DFT results

We ran HSEsol on SrCaSn (F-43m) and found that its calculated energy gap is 1.01 eV.